DFT results

## hydroxylated m-HfO₂(001) at a bridging OH coverage of 7.6 nm⁻², surface Hf atom (bonded to 6 O, and to O of the adsorbate; 1.1 Å below the adsorbate-free surface's top heavy atom) beside intact adsorbed acetylacetone (enol), surface coverage 0.95 nm⁻²
PBEsol ΔSCF on r2SCAN+rVV10 geometries results
remark: its lab check passed, but had no case like this; at best metastable, as a reacted form is lower; less sure for a transition metal in a compound
core-level Hf 4f7/2 binding-energy shift (relative to the substrate's own line): 0.02 eV